{"compound": "1L-MoSe2 on polar 1L-In2S3 (α-In2Se3 type)", "system": "2×2 on √3×√3 cells, rotated by 30°, the polar layer strained to fit, as the polar layer's dipole switches from away from MoSe2 to toward it", "method": "HSE06-D3(BJ) on r²SCAN+rVV10 geometries", "remark": "not checked against measurements", "ESP step change (top-side vacuum minus bottom-side vacuum) [V]": 3.316}